{"formula": "Sr2Nb2O5", "sg": "I4/mmm", "xc": "r2SCAN", "remark": "the magnetic order is undecided", "largest atomic moment [μB]": 0.05, "magnetisation [T]": 0.01, "size of the spin polarisation at Fermi level [%]": 19, "lead of parallel spins over the best other order [meV per magnetic atom]": 1}
{"formula": "NiZr2O5", "sg": "P-1", "xc": "r²SCAN+U", "largest atomic moment [μB]": 1.66, "magnetisation [T]": 0.00, "lead of parallel spins over the best other order [meV per magnetic atom]": -62}
{"formula": "CuTiS2", "sg": "Fdd2", "xc": "r²SCAN+rVV10", "largest atomic moment [μB]": 0.69, "magnetisation [T]": 0.00, "size of the spin polarisation at Fermi level [%]": 0.00, "lead of parallel spins over the best other order [meV per magnetic atom]": -8}
{"formula": "Fe4W2O9", "sg": "C2", "xc": "r²SCAN+U", "remark": "the magnetic order is undecided", "largest atomic moment [μB]": 3.40, "magnetisation [T]": 0.00, "lead of parallel spins over the best other order [meV per magnetic atom]": -2.6}